MgZr₂O₅ (110) surface (space group Cmcm)
functional: DFT-r2SCAN
surface formation energy: 0.94 J/m^2

ZnGaAlSe₄ (101) surface (space group I-4)
functional: DFT-r2SCAN
surface formation energy: 0.47 J/m^2